Relaxed structures from a DFT study of O on As's site at the As core of the 30° Shockley partial in BAs (F-43m)

They can include metastable forms and reference structures, such as a clean host or a free molecule. Learned potentials proposed many of the starting structures, and made any amorphous part.

The defect in the dipole's cell (As287B288O, net moment 1 μB), relaxed in r2SCAN:
576
Lattice="18.0959 -16.6167 0.8433 17.1672 16.6167 -0.6945 0 0 13.5337" pbc="T T T"
As 10.55 7.936 -0.268
B 12.525 8.625 -0.169
B 24.261 8.663 -0.214
B 14.556 3.091 -0.062
As 14.515 5.164 -0.116
As 20.399 5.184 -0.094
B 16.476 5.86 -0.093
B 22.338 5.886 -0.139
As 16.463 7.933 -0.105
As 22.323 7.952 -0.148
B 18.422 8.627 -0.1
As 12.545 10.712 -0.147
As 18.432 10.699 -0.076
B 14.522 11.394 -0.084
B 20.388 11.393 -0.095
As 18.507 2.414 -0.024
B 20.443 3.113 -0.049
As 14.571 13.47 -0.015
As 20.419 13.463 -0.036
B 16.546 14.166 0.011
B 12.703 0.317 0.076
B 22.657 -2.407 0.222
As 10.768 -0.429 0.157
B 10.947 -2.473 0.278
As 24.712 -5.855 0.38
B 9.029 -5.203 0.394
As 9.023 -3.13 0.392
As 26.689 -3.018 0.422
As 7.096 -5.901 0.498
B 26.685 -5.133 0.471
B 5.202 -2.468 0.61
B 28.71 -2.375 0.776
As 5.283 -0.387 0.801
B 3.351 0.357 0.843
As 34.766 -0.356 0.978
B 32.853 0.353 1.023
As 3.539 2.437 1.021
B 5.54 3.111 1.103
As 28.856 -0.295 1.157
As 5.593 5.19 1.161
B 29.113 3.187 1.296
As 29.138 5.236 1.322
B 7.581 5.845 1.319
B 25.251 5.92 1.44
As 25.241 7.969 1.444
B 9.567 8.654 1.389
As 9.616 2.338 1.507
As 27.18 2.524 1.487
As 11.553 5.155 1.495
As 23.321 5.199 1.539
As 13.514 7.937 1.539
As 21.433 2.423 1.643
B 11.588 3.072 1.562
B 23.358 3.131 1.581
As 17.467 5.173 1.607
B 13.522 5.856 1.557
B 19.415 5.866 1.598
As 19.396 7.933 1.588
B 15.481 8.625 1.583
B 21.343 8.624 1.558
As 15.495 10.702 1.609
As 21.342 10.686 1.58
B 17.46 11.392 1.627
B 15.674 0.337 1.748
B 21.531 0.351 1.726
As 15.569 2.408 1.652
B 17.515 3.103 1.654
As 17.499 13.467 1.69
B 19.458 14.164 1.683
B 17.747 -13.472 1.85
As 13.747 -0.367 1.77
As 19.598 -0.348 1.756
As 25.398 -0.293 1.752
As 15.789 -14.173 1.857
As 17.796 -11.401 1.909
B 19.758 -10.711 1.928
B 15.867 -7.945 1.944
As 15.853 -5.878 1.93
B 17.799 -5.185 1.92
As 11.933 -3.157 1.944
As 17.754 -3.114 1.868
B 13.849 -2.437 1.878
B 19.698 -2.42 1.867
B 9.787 0.286 1.857
B 13.914 -10.698 1.958
As 13.921 -8.637 1.974
As 19.779 -8.636 1.951
B 21.744 -7.95 1.994
As 21.739 -5.871 1.974
B 11.956 -5.216 1.983
B 23.702 -5.173 2.036
As 23.669 -3.093 1.964
B 25.622 -2.357 2.021
As 25.696 -8.668 2.138
B 10.024 -7.971 2.056
As 10.019 -5.92 2.053
As 27.679 -5.859 2.207
B 6.116 -5.249 2.219
B 8.049 -2.55 2.159
B 27.168 0.572 2.174
As 6.122 -3.199 2.272
B 29.665 -5.197 2.377
As 29.707 -3.115 2.452
B 31.711 -2.442 2.529
As 8.031 -0.554 2.545
As 2.376 -0.36 2.516
B 6.23 0.35 2.508
B 0.458 0.353 2.551
As 31.904 -0.356 2.7
B 30.027 0.35 2.78
As 6.525 2.404 2.801
As 30.079 2.454 2.929
B 28.166 5.93 3.032
B 8.568 3.031 3.1
B 26.206 3.291 3.138
As 8.573 5.136 3.061
As 26.205 5.296 3.13
As 10.553 7.948 3.117
B 10.552 5.849 3.151
B 22.341 5.875 3.244
As 22.321 7.936 3.235
B 12.528 8.634 3.217
B 24.266 8.625 3.17
As 12.545 10.721 3.24
As 12.626 2.397 3.296
As 24.324 2.461 3.277
B 14.575 3.102 3.322
B 20.447 3.108 3.333
As 14.525 5.174 3.268
As 20.401 5.177 3.289
B 16.481 5.864 3.29
As 16.464 7.936 3.279
B 18.42 8.625 3.284
As 18.427 10.696 3.308
B 14.523 11.398 3.305
B 20.379 11.385 3.29
As 20.405 13.456 3.348
B 18.608 0.342 3.44
B 24.361 0.37 3.389
As 18.511 2.413 3.358
As 14.567 13.474 3.377
B 16.542 14.167 3.403
As 18.696 -14.174 3.532
B 16.767 -2.424 3.548
As 10.899 -0.393 3.524
As 16.674 -0.353 3.457
As 22.476 -0.336 3.457
B 12.795 0.327 3.452
B 14.847 -13.465 3.577
B 20.671 -13.474 3.561
As 14.88 -11.397 3.629
As 20.73 -11.402 3.622
B 16.83 -10.707 3.611
As 16.843 -8.637 3.632
B 18.797 -7.946 3.638
As 18.786 -5.875 3.622
B 14.873 -5.191 3.621
B 20.741 -5.185 3.645
As 14.835 -3.123 3.573
As 20.697 -3.112 3.586
B 10.946 -2.477 3.631
B 22.643 -2.406 3.609
B 22.708 -10.726 3.687
As 11.002 -8.639 3.737
As 22.733 -8.641 3.702
B 12.947 -7.952 3.678
As 12.935 -5.894 3.666
B 24.708 -7.956 3.797
As 24.714 -5.857 3.762
B 9.056 -5.301 3.778
As 9.055 -3.278 3.773
As 26.704 -3.033 3.799
As 7.096 -5.94 3.88
B 26.691 -5.14 3.852
B 5.178 -2.467 3.997
B 27.229 0.567 4
B 28.738 -2.392 4.138
As 5.221 -0.367 4.15
B 3.338 0.356 4.227
As 34.753 -0.356 4.391
As 28.987 -0.318 4.419
B 32.829 0.351 4.436
As 3.541 2.438 4.402
B 5.547 3.115 4.482
As 5.593 5.192 4.548
B 29.132 3.196 4.646
As 27.211 2.517 4.717
As 29.144 5.241 4.694
B 7.581 5.854 4.705
B 9.567 8.66 4.776
As 9.649 2.361 4.88
B 11.61 3.088 4.944
As 11.565 5.167 4.877
As 23.317 5.198 4.933
B 13.53 5.863 4.94
B 25.249 5.919 4.856
As 13.518 7.941 4.923
As 25.24 7.965 4.854
B 21.344 8.623 4.94
As 25.524 -0.279 5.012
As 15.577 2.411 5.039
As 21.428 2.423 5.037
B 17.52 3.104 5.039
B 23.352 3.132 4.973
As 17.47 5.175 4.991
B 19.417 5.866 4.981
As 19.397 7.934 4.97
B 15.484 8.627 4.967
As 15.498 10.702 4.993
As 21.345 10.685 4.96
B 17.462 11.391 5.012
B 15.69 0.339 5.139
B 21.512 0.35 5.135
As 17.503 13.464 5.075
B 19.46 14.163 5.067
As 15.782 -14.173 5.25
B 17.741 -13.473 5.242
As 8.093 -0.567 5.186
As 13.77 -0.364 5.165
As 19.588 -0.349 5.16
B 9.911 0.31 5.184
As 17.794 -11.401 5.296
B 13.918 -10.697 5.337
B 19.757 -10.709 5.315
As 19.779 -8.634 5.335
B 15.868 -7.945 5.328
As 15.855 -5.879 5.314
B 17.8 -5.185 5.304
As 11.928 -3.151 5.318
As 17.756 -3.115 5.254
As 23.681 -3.081 5.343
B 13.851 -2.436 5.258
B 19.697 -2.421 5.254
As 13.924 -8.638 5.356
B 21.745 -7.947 5.378
As 21.743 -5.867 5.357
B 11.955 -5.218 5.364
B 23.709 -5.167 5.417
B 25.647 -2.345 5.385
As 25.695 -8.662 5.524
B 10.028 -7.985 5.457
As 10.026 -5.943 5.456
B 8.077 -2.579 5.46
As 27.676 -5.854 5.595
B 6.121 -5.251 5.595
As 6.133 -3.198 5.636
B 29.66 -5.189 5.767
As 29.695 -3.103 5.849
B 6.332 0.316 5.817
B 31.694 -2.434 5.922
As 2.39 -0.362 5.898
B 0.483 0.352 5.941
As 31.81 -0.342 6.117
B 29.858 0.385 6.202
As 6.555 2.384 6.162
As 30.029 2.468 6.32
As 8.578 5.136 6.44
B 28.175 5.908 6.419
B 8.582 3.028 6.476
B 26.267 3.12 6.512
As 26.241 5.203 6.509
B 10.555 5.85 6.534
As 10.556 7.947 6.501
B 22.336 5.881 6.63
As 22.32 7.944 6.62
B 12.531 8.633 6.599
B 24.26 8.649 6.555
As 12.548 10.718 6.622
B 24.51 0.382 6.739
As 12.626 2.399 6.683
As 18.507 2.414 6.746
As 24.346 2.443 6.654
B 14.576 3.102 6.708
B 20.442 3.112 6.72
As 14.526 5.175 6.653
As 20.397 5.181 6.674
B 16.482 5.865 6.675
As 16.466 7.937 6.664
B 18.423 8.626 6.668
As 18.432 10.698 6.693
B 14.526 11.397 6.685
B 20.386 11.388 6.673
As 20.42 13.46 6.729
As 16.668 -0.353 6.85
As 22.556 -0.336 6.819
B 12.78 0.328 6.837
B 18.595 0.342 6.831
As 14.574 13.473 6.755
B 16.548 14.167 6.782
As 18.705 -14.175 6.914
B 20.677 -13.474 6.942
B 16.765 -2.425 6.931
As 10.874 -0.39 6.892
B 14.823 -13.471 6.966
As 14.871 -11.399 7.015
As 20.733 -11.402 7.006
B 16.825 -10.709 6.997
As 16.842 -8.637 7.017
B 18.797 -7.946 7.022
As 12.935 -5.899 7.047
As 18.788 -5.873 7.006
B 14.872 -5.194 7.004
B 20.744 -5.183 7.028
As 14.835 -3.125 6.954
As 20.703 -3.108 6.968
B 10.946 -2.466 7.005
B 22.656 -2.407 6.99
B 22.709 -10.722 7.069
As 11.002 -8.656 7.128
As 22.733 -8.639 7.087
B 12.946 -7.96 7.059
As 24.712 -5.854 7.147
As 9.043 -3.214 7.138
B 24.708 -7.953 7.182
B 9.047 -5.259 7.155
B 26.685 -5.132 7.239
As 26.689 -3.018 7.189
As 7.095 -5.92 7.263
B 5.205 -2.473 7.375
B 28.71 -2.375 7.544
As 5.322 -0.384 7.509
B 3.397 0.347 7.589
As 34.772 -0.357 7.756
B 32.857 0.353 7.799
As 3.555 2.43 7.775
B 5.556 3.101 7.847
As 28.856 -0.295 7.926
As 5.598 5.184 7.923
B 29.113 3.188 8.066
As 29.138 5.237 8.093
B 7.583 5.848 8.086
B 25.251 5.921 8.211
As 25.241 7.971 8.217
B 9.568 8.656 8.158
As 9.634 2.359 8.261
As 27.179 2.525 8.255
B 11.597 3.081 8.329
B 23.358 3.132 8.35
As 11.56 5.162 8.262
As 23.321 5.2 8.308
B 13.526 5.861 8.325
As 13.517 7.94 8.308
B 21.345 8.627 8.326
As 21.348 10.689 8.346
As 15.569 2.408 8.427
As 21.433 2.424 8.412
B 17.515 3.103 8.426
As 17.467 5.174 8.377
B 19.416 5.867 8.367
As 19.398 7.935 8.356
B 15.484 8.628 8.351
As 15.499 10.705 8.378
B 17.465 11.395 8.396
B 19.473 14.165 8.449
As 19.597 -0.348 8.527
As 25.398 -0.293 8.519
B 9.861 0.307 8.536
B 15.676 0.337 8.527
B 21.53 0.351 8.496
As 17.509 13.47 8.459
As 15.789 -14.173 8.627
B 17.746 -13.473 8.619
As 17.754 -3.114 8.638
B 13.851 -2.439 8.635
B 19.698 -2.42 8.636
As 13.75 -0.368 8.553
As 17.796 -11.401 8.678
B 13.914 -10.698 8.727
B 19.758 -10.71 8.697
As 13.921 -8.636 8.743
As 19.779 -8.636 8.719
B 15.867 -7.945 8.713
As 15.853 -5.877 8.699
As 21.739 -5.871 8.742
B 11.956 -5.218 8.74
B 17.799 -5.184 8.688
As 11.936 -3.158 8.686
As 23.669 -3.092 8.732
As 8.066 -0.556 8.723
B 10.024 -7.968 8.835
B 21.744 -7.95 8.762
As 10.019 -5.916 8.835
B 23.702 -5.173 8.803
B 25.621 -2.357 8.789
As 25.696 -8.666 8.907
B 8.069 -2.551 8.852
B 27.167 0.572 8.942
As 27.679 -5.858 8.976
B 6.123 -5.246 8.986
As 6.139 -3.196 9.027
B 29.666 -5.196 9.145
As 29.707 -3.115 9.22
B 31.712 -2.441 9.298
As 2.429 -0.362 9.275
B 6.346 0.336 9.252
B 0.493 0.35 9.326
As 31.903 -0.356 9.47
B 30.027 0.35 9.549
As 6.545 2.395 9.542
As 30.08 2.453 9.697
As 8.573 5.124 9.825
B 28.165 5.935 9.804
B 8.557 3.013 9.864
B 26.207 3.292 9.906
As 26.206 5.298 9.9
B 10.545 5.838 9.918
As 10.552 7.941 9.886
B 24.269 8.641 9.941
As 24.325 2.462 10.045
As 14.516 5.165 10.037
B 22.343 5.882 10.013
As 16.464 7.935 10.047
As 22.326 7.947 10.004
B 12.525 8.63 9.985
As 12.544 10.718 10.008
As 12.601 2.379 10.069
As 18.51 2.414 10.129
B 14.558 3.092 10.095
B 20.448 3.11 10.102
As 20.403 5.181 10.057
B 16.476 5.861 10.06
B 18.422 8.628 10.052
As 18.435 10.7 10.077
B 14.522 11.397 10.072
B 20.391 11.395 10.057
As 14.569 13.474 10.144
As 20.427 13.465 10.115
As 16.668 -0.352 10.233
As 22.477 -0.335 10.225
B 12.739 0.314 10.227
B 18.606 0.343 10.213
B 24.361 0.371 10.157
B 16.546 14.167 10.168
As 18.706 -14.176 10.295
B 14.847 -13.464 10.345
B 20.68 -13.48 10.318
As 14.826 -3.12 10.34
B 16.761 -2.423 10.316
As 10.817 -0.431 10.282
As 14.88 -11.396 10.397
As 20.734 -11.406 10.386
B 16.83 -10.706 10.379
B 22.712 -10.732 10.448
As 16.843 -8.636 10.4
B 12.945 -7.946 10.445
B 18.797 -7.946 10.405
As 12.93 -5.886 10.432
As 18.786 -5.874 10.39
B 14.87 -5.189 10.389
B 20.74 -5.185 10.412
As 20.696 -3.112 10.354
B 10.956 -2.486 10.359
B 22.643 -2.406 10.377
As 11 -8.632 10.512
As 22.735 -8.644 10.47
As 24.714 -5.858 10.529
As 9.051 -3.19 10.531
B 24.709 -7.957 10.564
B 9.043 -5.239 10.551
B 26.69 -5.14 10.62
As 26.703 -3.033 10.566
As 7.103 -5.916 10.651
B 5.209 -2.467 10.765
B 27.228 0.567 10.766
B 28.737 -2.392 10.905
As 5.369 -0.391 10.912
B 3.422 0.352 10.998
As 34.764 -0.356 11.153
As 28.984 -0.318 11.186
B 32.836 0.351 11.201
As 3.553 2.436 11.158
B 5.55 3.103 11.226
As 5.599 5.185 11.313
B 29.132 3.196 11.412
As 27.212 2.517 11.484
As 29.144 5.241 11.461
B 7.582 5.845 11.469
B 9.565 8.656 11.543
As 9.529 2.207 11.638
As 11.527 5.114 11.644
B 25.25 5.925 11.624
As 25.24 7.975 11.623
B 11.535 3.001 11.713
B 23.353 3.134 11.74
As 23.319 5.202 11.7
B 13.505 5.833 11.707
B 19.42 5.873 11.748
As 13.505 7.922 11.69
As 19.405 7.947 11.737
B 15.476 8.617 11.733
B 21.358 8.648 11.707
As 21.372 10.726 11.728
As 25.524 -0.279 11.779
As 15.566 2.408 11.807
As 21.429 2.424 11.803
B 17.515 3.104 11.806
As 17.469 5.177 11.758
As 15.495 10.696 11.759
B 17.461 11.389 11.777
As 17.507 13.464 11.84
B 19.468 14.161 11.831
As 13.724 -0.368 11.938
As 19.589 -0.348 11.927
B 15.664 0.338 11.908
B 21.513 0.351 11.902
As 15.786 -14.173 12.015
B 17.747 -13.474 12.005
As 17.753 -3.114 12.021
B 13.836 -2.435 12.026
B 19.695 -2.42 12.021
B 9.594 -0.018 11.964
As 17.796 -11.402 12.061
B 13.917 -10.694 12.104
B 19.76 -10.712 12.079
As 13.922 -8.634 12.123
As 19.78 -8.636 12.101
B 15.868 -7.943 12.095
B 21.746 -7.949 12.144
As 15.853 -5.877 12.081
As 21.743 -5.868 12.123
B 11.948 -5.205 12.133
B 17.798 -5.185 12.071
As 11.911 -3.142 12.088
As 23.682 -3.081 12.11
O 8.384 -0.796 12.089
B 10.02 -7.96 12.226
As 10.012 -5.904 12.226
B 23.709 -5.167 12.184
B 25.647 -2.345 12.152
B 8.196 -2.235 12.213
As 25.695 -8.668 12.291
As 27.676 -5.857 12.362
B 6.164 -5.178 12.365
As 6.215 -3.083 12.409
B 29.659 -5.191 12.534
As 29.695 -3.104 12.614
B 31.693 -2.434 12.687
As 2.416 -0.361 12.655
B 0.497 0.351 12.699
B 6.056 0.406 12.674
As 31.808 -0.342 12.879
As 6.525 2.383 12.948
B 29.857 0.384 12.966
As 30.03 2.467 13.085
B 8.576 2.998 13.246
As 8.568 5.115 13.206
B 28.175 5.91 13.181
B 26.268 3.12 13.277
As 26.241 5.204 13.274
B 10.545 5.831 13.3
As 12.595 2.379 13.446
As 24.347 2.443 13.42
B 24.511 0.382 13.505
As 16.663 -0.353 13.611
As 22.558 -0.336 13.585
B 18.593 0.342 13.593
As 18.71 -14.175 13.678
B 14.825 -13.47 13.73
B 20.683 -13.477 13.704
As 14.825 -3.124 13.723
As 20.703 -3.108 13.734
B 16.759 -2.424 13.697
As 14.871 -11.399 13.78
As 20.735 -11.404 13.77
B 16.826 -10.709 13.762
B 22.71 -10.726 13.833
As 16.842 -8.637 13.782
B 12.944 -7.954 13.826
B 18.797 -7.946 13.787
As 12.931 -5.892 13.815
As 18.788 -5.873 13.772
B 14.87 -5.192 13.771
B 20.744 -5.183 13.794
As 11.001 -8.652 13.889
As 22.734 -8.641 13.852
B 24.708 -7.955 13.947
